hybrid DFT (HSE06) predicts that P on O's site in wurtzite ZnO (P63mc) (charge 0, spin 1/2, about C1 symmetry, nucleus: Zn with 3 O at 1.95 to 1.98 Å and 1 P at 2.29 Å, 2.29 Å from the atom with the most spin) (remark: the isotropic part lacks core polarization) has a principal ⁶⁷Zn hyperfine value (smallest in size) of 2.70 MHz, a principal ⁶⁷Zn hyperfine value (middle in size) of 5.08 MHz and a principal ⁶⁷Zn hyperfine value (largest in size) of 20.4 MHz.